Simulation summary

1. (CH₃)₃CNH₂* → CH₃C(CH₂)(CH₃)NH₂* + H* on Mo(110) precovered with 10.7 F/nm², 1.12 nm² surface supercell: optB88-vdW//rev-vdW-DF2 (remark: the same calculation in rev-vdW-DF2 missed its lab check on clean surfaces' barriers; the layer has a lower arrangement that the search missed; the layer rearranges into a higher form than its reference, and a lower one may exist; any barrier to entering the layer is left out) apparent activation barrier, referenced to the gas-phase reactant -0.61 eV
2. reaction Rh(C2H4)2(Cp)* → Rh(C2H4)2* + (Cp)* on Rh(211) precovered with 7.9 O per nm², 1.78 nm² surface supercell: r2SCAN+rVV10//rev-vdW-DF2 (remark: the same calculation in rev-vdW-DF2 missed its lab check on clean surfaces' barriers; the layer rearranges into a higher form than its reference, and a lower one may exist; only an estimate, as no saddle converged; the slab's lower magnetic state isn't used; the top lies below the separated reactants or products) apparent activation barrier, referenced to the gas-phase reactant -1.78 eV
3. reaction Ir(cod)(Cp)* → Ir(cyclo[CCHCHCHCH])(cod)* + H* on Ir(111) precovered with 7.4 O per nm², 1.61 nm² cell, cod: 1,5-cyclooctadiene: r2SCAN+rVV10//rev-vdW-DF2 (remark: the same calculation in rev-vdW-DF2 missed its lab check on clean surfaces' barriers; the barrier may be too high, as the path starts above the reactants' lowest state; any barrier to entering the layer is left out) apparent activation barrier, referenced to the gas-phase reactant -1.04 eV
4. reaction Ru(CH2CHCHCH2)(PhEt)* → Ru(CH2CHCHCH)(PhEt)* + H* on Ru(0001), PhEt: ethylbenzene: RPBE//rev-vdW-DF2 apparent activation barrier, referenced to the gas-phase reactant -0.15 eV